Calculated properties

CsRbO (space group R-3m); HSE; calculated least direct gap: 2.23 eV; calculated band gap with spin-orbit coupling: 1.79 eV